{"compound": "Ag₂ScTlS₄", "space_group": "I4̄", "method": "PET-OMat-S (machine-learned potential)", "remark": "without LO-TO splitting", "highest optical phonon frequency at Γ [cm-1]": 322}